TaNi2 (I4/mmm), partner: Zn(0001) / a learned potential, on a structure that it relaxed and DFT didn't / adhesion work with the zinc (0001) surface predicted by a machine-learned interatomic potential on its own optimized geometry, without DFT optimization: 2.93 J/m² / MLIP wetting ratio with Zn(0001) (MLIP-relaxed structure, no DFT relaxation): 2.43 / interface energy with Zn(0001) from a machine-learned potential (structure relaxed with that potential, not DFT): 0.25 J/m²